We ran r²SCAN on Hf6GeAs2 (P31m) and found that its a is 7.226 Å and its lattice parameter c is 3.812 Å.